amorphous HfO2 between Pt(111) electrodes, interstitial N (0.9 Å outside the electrode's outer plane; nearest its centre are N at 0.0 Å, Pt at 2.0 Å and Pt at 2.0 Å) in a stack by PBEsol on r²SCAN geometries (remark: atoms' shifts narrowly missed their lab check; one small model of the interface; the stack has a lower, rebuilt form) -> defect-induced Pt 4f core-level binding energy shift (initial-state approximation, single atom at 2.0 Å from the defect centre, lower-valued of 2 groups there) 0.41 eV, initial-state ΔBE(Pt 4f) due to the defect (avg. of 2 atoms, higher ΔBE of 2 site types 2.0 Å from defect center) 0.50 eV, defect-induced Hf 4f BE shift in the initial-state approximation (one atom, 2.2 Å from the defect center) -0.28 eV, defect-induced O 1s BE shift in the initial-state approximation (one atom, 2.8 Å from the defect center) -0.21 eV, defect-induced O 1s BE shift in the initial-state approximation (one atom, 2.9 Å from the defect center) -0.08 eV, defect-induced O 1s BE shift in the initial-state approximation (one atom, 3.0 Å from the defect center) -0.12 eV